Computed values

Bi4Sr8OF2 (space group I4/mmm), tin dopant on a bismuth site (SnBi) (14-fold site), 1 out of 8
functional: r2SCAN
substitution energy E_sub: 1.6 eV

ordered Mg0.25Cd0.75S (space group P3m1), beryllium dopant on a magnesium site (BeMg), 1 out of 4
functional: PBEsol
substitution energy E_sub: 1.3 eV

NiRhSi2 (space group P4mm), antimony dopant on a silicon site (SbSi) (next to 4 Ni, 2 Rh and 4 Si), 1 out of 16
functional: r2SCAN
substitution energy E_sub: 1.4 eV

WSTe (space group F-43m), Br substituting for S, 1 in 16
functional: PET-OMAD-S (machine-learned potential)
substitution energy E_sub: 0.8 eV

Zn2Be2MgS5 (space group R3m), aluminum dopant on a zinc site (AlZn) (site 2 of 2), 1 out of 6
functional: r2SCAN+D4
remark: doubtful: it includes the strain energy of another functional's geometry
substitution energy E_sub: 1.5 eV

Cu3CsS2 (space group P-3m1), chlorine dopant on a sulfur site (ClS), 1 out of 12
functional: PET-OMat-S (machine-learned potential)
substitution energy E_sub: 0.7 eV

MoNbS2Se2 (space group P3m1), iodine dopant on a selenium site (ISe) (next to 3 Nb), 1 out of 8
functional: r2SCAN+rVV10
remark: doubtful: it includes the strain energy of another functional's geometry
substitution energy E_sub: 0.0 eV

Pt4Ti3Si4 (space group C2/m), gallium dopant on a silicon site (GaSi) (next to 6 Pt and 3 Ti), 1 out of 12
functional: HSE06
substitution energy E_sub: 0.6 eV